Compound	Symmetry	Method	Remark	Result
Mn$_2$FePt$_5$	Cmmm	r2SCAN	-	mean Bader charge on manganese atoms 1.07 e; mean Bader charge on iron atoms 0.86 e; mean Bader charge on platinum atoms -0.60 e
Mg6ZnSn	P4/mmm	r2SCAN	-	ratio of absorption cross-section to particle volume for a small sphere suspended in water at wavelengths of 400 to 700 nm 8.8 μm²/μm³; ratio of absorption cross-section to particle volume for a small sphere suspended in water at wavelengths of 700 to 1350 nm 2.3 μm²/μm³
LiEuMo$_2$O$_8$	P2/c	r2SCAN	-	net magnetization 0.50 μ_B/atom
PbErInCl$_6$	P$\bar{3}$1c	r2SCAN+rVV10	4f levels left out	ΔE$_{hull}$ 51 meV/atom; crystal density 4.08 g/cm3; SOC-corrected formation energy -1.839 eV per atom